the ruthenium film growth reaction RuCl4(g) + 4 SiH(CH3)3(g) → Ru(s) + 4 SiCl(CH3)3(g) + 2 H2(g) was studied in CCSD(T) with measured sublimation enthalpies, where its reaction enthalpy at 298 K equals -7.08 eV.

the reaction Mo((CH3)3CN)2Cl2(g) + 1/2 O2(g) → Mo(s) + 2 CH3C(CH3)NH(g) + 1/2 C2H4(g) + CO(g) + 2 HCl(g) was studied in ωB97M-V with measured sublimation enthalpies (remark: this method missed its lab check), where its reaction enthalpy at 298 K equals 0.15 eV.

the reaction 3 Rh(CH2CHCH2)3(g) + 8 SiH2I2(g) → Rh3Si4(s) + 4 SiI4(g) + 9 CH3CHCH2(g) + 7/2 H2(g) was studied in CCSD(T) with measured sublimation enthalpies and rev-vdW-DF2's formation energy of the solid, where its reaction enthalpy at 298 K equals -11.75 eV.

the reaction Co(iPr-dad)2(g) + AlI3(g) + 2 H2(g) → CoAl(s) + 4 C2H4(g) + 4 HCN(g) + 3/2 I2(g) + 4 CH4(g) (iPr-dad: 1,4-diisopropyl-1,4-diazabutadiene) was studied in ωB97M-V with measured sublimation enthalpies and rev-vdW-DF2's formation energy of the solid (remark: this method missed its lab check), where its reaction enthalpy at 298 K equals 6.62 eV.

the reaction Nb(CH3O)5(g) + 2 SiH3N(CH3)2(g) → NbSi2(s) + 2 CH3NCH2(g) + 5 CO(g) + 23/2 H2(g) was studied in ωB97M-V with measured sublimation enthalpies and rev-vdW-DF2's formation energy of the solid (remark: this method missed its lab check), where its reaction enthalpy at 298 K equals 8.55 eV.

the reaction Rh(C2H4)2(acac)(g) + 5/2 H2(g) → Rh(s) + 2 C2H4(g) + 2 CO(g) + 3 CH4(g) (acac: acetylacetonate) was studied in ωB97M(2) with measured sublimation enthalpies (remark: the same calculation in ωB97M-V missed its lab check), where its reaction enthalpy at 298 K equals -0.80 eV.

the reaction Mo((CH3)3CN)2(N(CH3)2)2(g) + Si2H6(g) → MoSi2(s) + 2 CH3C(CH2)CH3(g) + 2 CH3NCH2(g) + 5 H2(g) + N2(g) was studied in ωB97M(2) with measured sublimation enthalpies and rev-vdW-DF2's formation energy of the solid (remark: the same calculation in ωB97M-V missed its lab check), where its reaction enthalpy at 298 K equals 0.61 eV.

Within ωB97M(2) with measured sublimation enthalpies and rev-vdW-DF2's formation energy of the solid, the reaction Ti(CH3CH(CH3)O)4(g) + 2 SiH3CH3(g) → TiSi2(s) + 4 CH3C(CH3)O(g) + 2/3 CH3CCH(g) + 20/3 H2(g) (remark: the same calculation in ωB97M-V missed its lab check) is found to have a reaction enthalpy at 298 K of 6.93 eV.

Within ωB97M(2) with measured sublimation enthalpies and rev-vdW-DF2's formation energy of the solid, the reaction 3 Mo(PF3)6(g) + SiH3N(CH3)2(g) → Mo3Si(s) + 18 PF3(g) + CH3NCH2(g) + 2 H2(g) (remark: the same calculation in ωB97M-V missed its lab check) is found to have a reaction enthalpy at 298 K of 9.02 eV.

the reaction TaI5(g) + 2 SiCl4(g) + 13/2 H2(g) → TaSi2(s) + 8 HCl(g) + 5 HI(g) was studied in ωB97M(2) with measured sublimation enthalpies and rev-vdW-DF2's formation energy of the solid (remark: the same calculation in ωB97M-V missed its lab check), where its reaction enthalpy at 298 K equals 7.81 eV.

Within ωB97M-V with measured sublimation enthalpies and rev-vdW-DF2's formation energy of the solid, the reaction 1/2 Co2(CO)8(g) + Si2H6(g) → CoSi2(s) + 4 CO(g) + 3 H2(g) (remark: this method missed its lab check) is found to have a reaction enthalpy at 298 K of -1.56 eV.

Within ωB97M-V with measured sublimation enthalpies, the reaction Ir(C2H4)2Cp(g) + 25/4 O2(g) → Ir(s) + 2 C2H4(g) + 5 CO2(g) + 5/2 H2O(g) (remark: this method missed its lab check) is found to have a reaction enthalpy at 298 K of -27.34 eV.

Within ωB97M-V with measured sublimation enthalpies and rev-vdW-DF2's formation energy of the solid, the reaction 1/2 [ScCl3]2(g) + 3 [AlI3]2(g) + 6 H2(g) → Al3Sc(s) + 3 AlClI2(g) + 12 HI(g) (remark: this method missed its lab check) is found to have a reaction enthalpy at 298 K of 14.52 eV.

Within CCSD(T) with measured sublimation enthalpies and rev-vdW-DF2's formation energy of the solid, the RhH(PF3)4(g)/AlH(CH3)2(g) process that deposits one formula unit of solid RhAl and evolves 4 PF3(g) and 2 CH4(g) is found to have a reaction enthalpy at 298 K of -1.85 eV.

the reaction Ti(C6H6)2(g) + 1/2 [AlCl3]2(g) + 3/2 H2(g) → TiAl(s) + 2 C6H6(g) + 3 HCl(g) was studied in CCSD(T) with measured sublimation enthalpies and rev-vdW-DF2's formation energy of the solid, where its reaction enthalpy at 298 K equals 3.18 eV.

the reaction NiCp2(g) + 2 SiH4(g) → NiSi2(s) + 1/2 CpH(g) + 15/4 C2H4(g) was studied in ωB97M-V with measured sublimation enthalpies and rev-vdW-DF2's formation energy of the solid (remark: this method missed its lab check), where its reaction enthalpy at 298 K equals -2.22 eV.